Calculated properties

Crystal & Case & Functional & Remark & Result \\
\hline
decomposition of surface-bound CH3OH to surface-bound CH3O and H on Rh(211) with 9.4 coadsorbed CO per nm² & supercell area of 1.07 nm² & harmonic transition-state theory on r2SCAN+rVV10//rev-vdW-DF2 & the same calculation in rev-vdW-DF2 missed its lab check on clean surfaces' barriers; the layer rearranges into a higher form than its reference, and a lower one may exist; the slab's lower magnetic state isn't used & 200 °C forward rate constant, log10(k/s⁻¹) 4.0; 300 °C forward rate constant, log10(k/s⁻¹) 5.5; 400 °C forward rate constant, log10(k/s⁻¹) 6.5; log₁₀(k_−1/s⁻¹), reverse step, per site with θ = 1 for each reacting adsorbate, T = 300 °C 6.9 \\
CH3C(CH2)CH3* dissociation to CH3C(CH2)CH2* + H* on the HfN(100) surface exposing both Hf and N & - & harmonic transition-state theory on RPBE//rev-vdW-DF2 & - & 200 °C forward rate constant, log10(k/s⁻¹) 2.6; 300 °C forward rate constant, log10(k/s⁻¹) 4.3; 400 °C forward rate constant, log10(k/s⁻¹) 5.6; log₁₀(k_−1/s⁻¹), reverse step, per site with θ = 1 for each reacting adsorbate, T = 300 °C -1.7; log10 of the probability of reaction per surface impingement from the gas at 300 °C -12.3 \\
reaction SiH3Cl* → SiH3* + Cl* on Ni-terminated δ-Ni2Si(100) (axes b < a < c) precovered with 5.7 Cl per nm² & supercell area of 1.05 nm² & harmonic transition-state theory on r2SCAN+rVV10//rev-vdW-DF2 & the same calculation in rev-vdW-DF2 missed its lab check on clean surfaces' barriers; the layer rearranges into a higher form than its reference, and a lower one may exist; the barrier may be too high, as the path starts above the reactants' lowest state & 200 °C forward rate constant, log10(k/s⁻¹) 7.8; 300 °C forward rate constant, log10(k/s⁻¹) 8.6; 400 °C forward rate constant, log10(k/s⁻¹) 9.2 \\
surface dissociation of Al(C2H5)(dmap)* into Al(C2H5)* and dmap* on Al-terminated Ni2Al3(10-11) & dmap: 1-dimethylamino-2-propoxide & harmonic transition-state theory on rev-vdW-DF2 & this method missed its lab check on barriers; DFT didn't follow the whole path & 200 °C forward rate constant, log10(k/s⁻¹) 4.7; 300 °C forward rate constant, log10(k/s⁻¹) 6.2; 400 °C forward rate constant, log10(k/s⁻¹) 7.2; log₁₀(k_−1/s⁻¹), reverse step, per site with θ = 1 for each reacting adsorbate, T = 300 °C 4.3 \\
NH3* + I* → NH2* + HI* on Al/Cu-terminated θ-CuAl2(101) & - & harmonic transition-state theory on RPBE//rev-vdW-DF2 & only an estimate, as no saddle converged & log10 of the forward rate constant in s⁻¹ at 200 °C, per site at unit coverages -3.1; log10 of the forward rate constant in s⁻¹ at 300 °C, per site at unit coverages -0.4; log10 of the forward rate constant in s⁻¹ at 400 °C, per site at unit coverages 1.6; log₁₀(k_−1/s⁻¹), reverse step, per site with θ = 1 for each reacting adsorbate, T = 300 °C 10.1 \\
surface reaction CH3OH* → CH3* + OH* on the (211) facet of Ir precovered with 1.6 acac nm⁻² & 1.82 nm² cell, acac: acetylacetonate & harmonic transition-state theory on rev-vdW-DF2 & this method missed its lab check on clean surfaces' barriers; the layer has a lower arrangement that the search missed; the barrier may be too high, as the path starts above the reactants' lowest state; the search may have missed a lower arrangement of the layer & 200 °C forward rate constant, log10(k/s⁻¹) -4.9; 300 °C forward rate constant, log10(k/s⁻¹) -1.7; 400 °C forward rate constant, log10(k/s⁻¹) 0.5; log₁₀(k_−1/s⁻¹), reverse step, per site with θ = 1 for each reacting adsorbate, T = 300 °C -10.4; log10 γ (reaction probability per gas-phase collision with the surface, no blocking by the layer, 300 °C) -9.6 \\
reaction Ru(acac)2(CO)2* → Ru(acac)2(CO)* + CO* on Ru(10-15) precovered with 10.6 B per nm² & 1.69 nm² cell, acac: acetylacetonate & harmonic transition-state theory on optB88-vdW//rev-vdW-DF2 & the same calculation in rev-vdW-DF2 missed its lab check on clean surfaces' barriers; the surface itself rearranges; the search may have missed a lower arrangement of the layer; DFT didn't follow the whole path; may be too fast, as any rise to the separated fragments isn't counted & 200 °C forward rate constant, log10(k/s⁻¹) 5.5; 300 °C forward rate constant, log10(k/s⁻¹) 6.9; 400 °C forward rate constant, log10(k/s⁻¹) 7.9; log10 of the probability of reaction per surface impingement from the gas at 300 °C 0.0 \\
reaction Mo(CH2CHCH2)4* + H* → Mo(CH2CHCH2)3* + CH3CHCH2* on Mo(110) precovered with 11.4 H per nm² & supercell area of 1.75 nm² & harmonic transition-state theory on rev-vdW-DF2 & this method missed its lab check on clean surfaces' barriers; the barrier may be too high, as the path starts above the reactants' lowest state; an earlier saddle may be higher; may be too fast, as any rise to the separated fragments isn't counted & log10 of the forward rate constant in s⁻¹ at 200 °C, per site at unit coverages -10.8; log10 of the forward rate constant in s⁻¹ at 300 °C, per site at unit coverages -6.5; log10 of the forward rate constant in s⁻¹ at 400 °C, per site at unit coverages -3.5 \\
surface reaction MoO2Br2(a) → MoO2Br(a) + Br(a) on the Si termination of tetragonal MoSi2(112) in the presence of 6.5 preadsorbed Br atoms per nm² & supercell area of 1.24 nm² & harmonic transition-state theory on rev-vdW-DF2 & this method missed its lab check on clean surfaces' barriers; the surface itself rearranges; it may split as it lands; the layer has a lower arrangement that the search missed; no saddle, and the path may rise further; may be too fast, as any rise to the separated fragments isn't counted & 200 °C forward rate constant, log10(k/s⁻¹) 3.8; 300 °C forward rate constant, log10(k/s⁻¹) 5.3; 400 °C forward rate constant, log10(k/s⁻¹) 6.4 \\
the reaction Al(CH3)Cl2* → AlCl2* + CH3* on Co(0001) & - & harmonic transition-state theory on rev-vdW-DF2 & this method missed its lab check on barriers; a bond is so stretched that an adsorbate may be little more than its pieces; the barrier may be far too high, as the path may not begin at the reactant's lowest pose; no saddle, as the path falls straight to the products & 200 °C forward rate constant, log10(k/s⁻¹) 8.5; 300 °C forward rate constant, log10(k/s⁻¹) 9.1; 400 °C forward rate constant, log10(k/s⁻¹) 9.5 \\
reaction Zr(CH3O)(MeCp)(CH3)* → Zr(CH3O)(CH3)* + (MeCp)* on Si-terminated ZrSi2(021) (axes c < a < b) & - & harmonic transition-state theory on r2SCAN+rVV10//rev-vdW-DF2 & the same calculation in rev-vdW-DF2 missed its lab check on barriers & 200 °C forward rate constant, log10(k/s⁻¹) -6.8; 300 °C forward rate constant, log10(k/s⁻¹) -2.8; 400 °C forward rate constant, log10(k/s⁻¹) 0.0; log₁₀(k_−1/s⁻¹), reverse step, per site with θ = 1 for each reacting adsorbate, T = 300 °C 2.5 \\
the reaction AlH2(N(CH3)3)* → AlH2* + N(CH3)3* on Pt(111) & - & harmonic transition-state theory on RPBE//rev-vdW-DF2 & a pose with a barely broken bond is lower; the path may rise further; only an estimate, as no saddle converged; further bonds break past the saddle & 200 °C forward rate constant, log10(k/s⁻¹) 7.6; 300 °C forward rate constant, log10(k/s⁻¹) 8.4; 400 °C forward rate constant, log10(k/s⁻¹) 9.0 \\
the reaction SiH2I2* → SiHI2* + H* on Si-terminated CoSi2(111) precovered with 3.4 acac per nm² & 1.49 nm² cell, acac: acetylacetonate & harmonic transition-state theory on r2SCAN+rVV10//rev-vdW-DF2 & the same calculation in rev-vdW-DF2 missed its lab check on clean surfaces' barriers; the surface itself rearranges; the layer rearranges into a lower form than its reference; the layer has a lower arrangement that the search missed; counts from the reactant's rearranged layer; the top may be too high, as its layer is in a higher form than the reactant's & 200 °C forward rate constant, log10(k/s⁻¹) -10.7; 300 °C forward rate constant, log10(k/s⁻¹) -6.7; 400 °C forward rate constant, log10(k/s⁻¹) -3.8 \\
the reaction AlH(CH3)2* → Al(CH3)2* + H* on Al/Ni-terminated NiAl(110) precovered with 5.3 CH3 per nm² & 0.94 nm² cell & harmonic transition-state theory on optB88-vdW//rev-vdW-DF2 & the same calculation in rev-vdW-DF2 missed its lab check on clean surfaces' barriers & 200 °C forward rate constant, log10(k/s⁻¹) 10.7; 300 °C forward rate constant, log10(k/s⁻¹) 11.1; 400 °C forward rate constant, log10(k/s⁻¹) 11.5; log₁₀(k_−1/s⁻¹), reverse step, per site with θ = 1 for each reacting adsorbate, T = 300 °C 10.4; log10 γ (reaction probability per gas-phase collision with the surface, no blocking by the layer, 300 °C) 0.0 \\
reaction HCl* → Cl* + H* on Si-terminated MnP-type RhSi(011) (axes b < a < c) precovered with 8.8 Cl per nm² & supercell area of 1.58 nm² & harmonic transition-state theory on r2SCAN+rVV10//rev-vdW-DF2 & the same calculation in rev-vdW-DF2 missed its lab check on clean surfaces' barriers; the saddle has no imaginary mode on a rigid slab & 200 °C forward rate constant, log10(k/s⁻¹) 7.5; 300 °C forward rate constant, log10(k/s⁻¹) 8.4; 400 °C forward rate constant, log10(k/s⁻¹) 9.0; log₁₀(k_−1/s⁻¹), reverse step, per site with θ = 1 for each reacting adsorbate, T = 300 °C 2.4 \\
NH3* + Cl* ⟶ NH2* + HCl* on the Al-terminated (110) slab of ZrAl3 in the D0₂₃ structure & - & harmonic transition-state theory on RPBE//rev-vdW-DF2 & - & log10 of the forward rate constant in s⁻¹ at 200 °C, per site at unit coverages -2.7; log10 of the forward rate constant in s⁻¹ at 300 °C, per site at unit coverages -0.1; log10 of the forward rate constant in s⁻¹ at 400 °C, per site at unit coverages 1.7; log₁₀(k_−1/s⁻¹), reverse step, per site with θ = 1 for each reacting adsorbate, T = 300 °C 6.8 \\
SiI2OCH(CH3)2(ads) → SiIOCH(CH3)2(ads) + I(ads) on C54-TiSi2(131) (Si/Ti termination, a < b < c) & - & harmonic transition-state theory on optB88-vdW//rev-vdW-DF2 & the same calculation in rev-vdW-DF2 missed its lab check on barriers & 200 °C forward rate constant, log10(k/s⁻¹) 12.4; 300 °C forward rate constant, log10(k/s⁻¹) 12.4; 400 °C forward rate constant, log10(k/s⁻¹) 12.4; log₁₀(k_−1/s⁻¹), reverse step, per site with θ = 1 for each reacting adsorbate, T = 300 °C 2.8 \\
dissociation of adsorbed WO2Cl2 into adsorbed WO2Cl and Cl on H-covered, Si-terminated tetragonal WSi2(112) (7.2 H nm⁻²) & supercell area of 1.24 nm² & harmonic transition-state theory on rev-vdW-DF2 & this method missed its lab check on clean surfaces' barriers; the layer rearranges into a higher form than its reference, and a lower one may exist; the saddle has no imaginary mode on a rigid slab; may be too fast, as any rise to the separated fragments isn't counted & 200 °C forward rate constant, log10(k/s⁻¹) 4.9; 300 °C forward rate constant, log10(k/s⁻¹) 6.3; 400 °C forward rate constant, log10(k/s⁻¹) 7.3 \\
reaction Al(CH3CH(CH2)CH3)I2* → AlI2* + CH3CH(CH2)CH3* on Al/Cu-terminated η2-CuAl(001) (axes b < c < a) & - & harmonic transition-state theory on r2SCAN+rVV10//rev-vdW-DF2 & the same calculation in rev-vdW-DF2 missed its lab check on barriers & 200 °C forward rate constant, log10(k/s⁻¹) 5.8; 300 °C forward rate constant, log10(k/s⁻¹) 6.9; 400 °C forward rate constant, log10(k/s⁻¹) 7.7; log₁₀(k_−1/s⁻¹), reverse step, per site with θ = 1 for each reacting adsorbate, T = 300 °C 8.8; log10 of the probability of reaction per surface impingement from the gas at 300 °C 0.0 \\
reaction Ti(CH3)Cp2* → Ti(CH3)(Cp)* + (Cp)* on Si/Ti-terminated Ti5Si3(0001) & - & harmonic transition-state theory on optB88-vdW//rev-vdW-DF2 & the same calculation in rev-vdW-DF2 missed its lab check on barriers; the program warned about an electronic state; an adsorbate's ring lies on the surface, and has nearly left its metal; an earlier saddle may be higher & 200 °C forward rate constant, log10(k/s⁻¹) 4.9; 300 °C forward rate constant, log10(k/s⁻¹) 6.2; 400 °C forward rate constant, log10(k/s⁻¹) 7.2 \\
reaction Mo(NH3)Cp2* → Mo(NH3)(Cp)* + (Cp)* on Mo/N-terminated β-Mo2N(001) & - & harmonic transition-state theory on rev-vdW-DF2 & this method missed its lab check on barriers; an adsorbate's ring lies on the surface, and has nearly left its metal; the barrier may be far too high, as the path may not begin at the reactant's lowest pose; no saddle was found on the path & 200 °C forward rate constant, log10(k/s⁻¹) 8.3; 300 °C forward rate constant, log10(k/s⁻¹) 9.4; 400 °C forward rate constant, log10(k/s⁻¹) 10.3 \\
surface step HI_ads → H_ads + I_ads on NbSi2(10-12) (Si-terminated) with 7.8 F per nm² preadsorbed & supercell area of 1.53 nm² & harmonic transition-state theory on r2SCAN+rVV10//rev-vdW-DF2 & the same calculation in rev-vdW-DF2 missed its lab check on clean surfaces' barriers; the surface itself rearranges; the layer rearranges into a lower form than its reference; the layer has a lower arrangement that the search missed; the barrier may be too high, as the path starts above the reactants' lowest state; counts from the reactant's rearranged layer; the top may be too high, as its layer is in a higher form than the reactant's & 200 °C forward rate constant, log10(k/s⁻¹) 3.8; 300 °C forward rate constant, log10(k/s⁻¹) 5.4; 400 °C forward rate constant, log10(k/s⁻¹) 6.5 \\
the reaction CH3C(CH2)(CH3)N* → CH3C(CH2)CH3* + N* on Si-terminated Mo3Si(110) precovered with 14.8 Si per nm² & 1.35 nm² cell & harmonic transition-state theory on RPBE//rev-vdW-DF2 & the surface itself rearranges; an adsorbed state may be short-lived; the layer has a lower arrangement that the search missed; the layer rearranges into a lower form than its reference; the barrier may be too low, as DFT didn't follow the whole path & 200 °C forward rate constant, log10(k/s⁻¹) 8.9; 300 °C forward rate constant, log10(k/s⁻¹) 9.9; 400 °C forward rate constant, log10(k/s⁻¹) 10.7 \\
H2* → 2 H* on Al/Sc-terminated Al3Sc(111) at 8.6 Cl nm⁻² precoverage & supercell area of 1.16 nm² & harmonic transition-state theory on optB88-vdW//rev-vdW-DF2 & the same calculation in rev-vdW-DF2 missed its lab check on clean surfaces' barriers & 200 °C forward rate constant, log10(k/s⁻¹) 3.4; 300 °C forward rate constant, log10(k/s⁻¹) 4.4; 400 °C forward rate constant, log10(k/s⁻¹) 5.1; log₁₀(k_−1/s⁻¹), reverse step, per site with θ = 1 for each reacting adsorbate, T = 300 °C 3.5; log10 γ (reaction probability per gas-phase collision with the surface, no blocking by the layer, 300 °C) -6.7 \\